Simulation summary

compound  space group  case  functional  remark  result  measured
orthorhombic neodymium ferrite (NdFeO₃)  Pnma, orthorhombic  -  r²SCAN+U  4f moments left out  magnetic moment per atom 0.00 μB per atom  -
rhombohedral MnCo₅Al₄ intermetallic  R3̄m, rhombohedral  -  DFT (r2SCAN)  -  ΔHf -0.46 eV atom⁻¹  -
orthorhombic lead aluminum oxide PbAl₂O₅  Cmcm, orthorhombic  -  r²SCANh, of the electrons alone, at long wavelengths  -  optical anisotropy Δn 0.212; real part of the refractive index 1.945  -
orthorhombic RhPdSn intermetallic  Pnma, orthorhombic  -  DFT (r2SCAN)  -  crystal density 11.19 g/cm³; energy relative to competing phases -6 meV per atom; cohesive energy 4.73 eV atom⁻¹; density of states at the Fermi level 0.58 per eV per atom  -
AuCrO4  P-1  -  r²SCAN+U  without scattering by spins  κph,a (300 K, r2SCAN+U BTE) 10.06 W/m·K; b-axis lattice thermal conductivity κl at T = 300 K from Boltzmann transport theory at the r²SCAN+U level 11.74 W/m·K; c-axis lattice thermal conductivity at 300 K from the Boltzmann transport equation with r2SCAN+U 10.27 W/m·K; phonon thermal conductivity κph in the direction where it is highest, from the Boltzmann equation with r2SCAN+U at 300 K 15.14 W/m·K; orientation-averaged κph at 300 K with all elements monoisotopic (Boltzmann transport, r2SCAN with a Hubbard U correction) 11.43 W/m·K  -
YSc(BO3)2  R-3  -  r²SCAN+rVV10  -  theoretical band gap 5.19 eV  -
Nb₂CS MAX phase  -  -  DFT (r2SCAN)  -  crystal density 6.91 g/cm³; energy relative to competing phases 18 meV per atom; cohesive energy 6.80 eV atom⁻¹; density of states at the Fermi level 0.44 per eV per atom  -
cubic zinc monosulfide (ZnS)  F4̄3m, cubic  temperature: 300, grain: 20  Boltzmann equation in PET-MAD, on a structure that the potential relaxed and DFT didn't  -  coherence (tunnelling) conductivity normalised to total κL at 300 K (BTE, MLIP force constants) 1.20 %; fraction of the scattering of heat-carrying phonons arising from four-phonon (4ph) processes at 300 K in a Boltzmann transport calculation with a machine learning interatomic potential (MLIP) 23.5 %; Λ50 at 300 K (phonon BTE, MLIP) 418.1 nm; κL along a at 300 K (MLIP, BTE) 44.39 W/m·K; MLIP-BTE κl ∥ b at 300 K 44.39 W/m·K; κph ∥ c (300 K, BTE, ML potential) 44.39 W/m·K  thermal conductivity 0.264 W/(cm K) (zincblende, 273 K), thermal conductivity 27 W/(m K) (cubic, single crystal, undoped)
monoclinic potassium orthomolybdate (K₂MoO₄)  C2/m, monoclinic  -  DFT (r2SCAN)  -  ΔHf -2.28 eV atom⁻¹  formation enthalpy -1498.7 kJ/mol (298 K)
Lu3Au3Sb4  I-43d  -  phonons at Γ and the response to a field (r²SCAN)  -  zero-frequency dielectric constant ε(0) given to AMSET 33.5; ħω_po 12 meV  -
monoclinic calcium silver oxide Ca₄Ag₂O₇  P2₁/c, monoclinic  -  AMSET without the carriers' screening of phonons (r²SCAN's bands fitted to HSE06's, with spin-orbit coupling)  -  fraction of hole scattering due to polar phonons in the pure crystal at 600 K 94 %; thermoelectric power factor (PF) anisotropy ratio, best/worst axis, with hole doping optimized for the best axis (AMSET, T = 600 K) 13.3; doping-optimised p-type AMSET power factor along the most favourable axis at 600 K 8.7 μW/(cm K²); σ (p = 10¹⁹ cm⁻³, 600 K, AMSET) 8 S/cm; hole mobility at p = 10¹⁹ cm⁻³ and 600 K (AMSET) 5 cm² V⁻¹ s⁻¹  -
NaCl-type terbium monotelluride  -  -  DFT (r2SCAN)  -  ratio of the second-largest to the largest principal plasma energy 1; integrated solar absorptance A_sol of an optically flat surface 41 %; light transmittance τv of a layer of thickness 10 nm under daylight illumination 75 %; Q_LSP (−ε′/ε″) at 532 nm 0.044; R(532 nm) 23 %; 532 nm reflectivity contrast between light polarizations 0 points  -